| compound | space group | functional | wavenumber of the lowest-lying optical phonon at the Brillouin zone centre (negative if imaginary) [cm⁻¹] |
|---|---|---|---|
| Hg3Zn3SeTe5 | P3m1 | r2SCAN | 15.72 |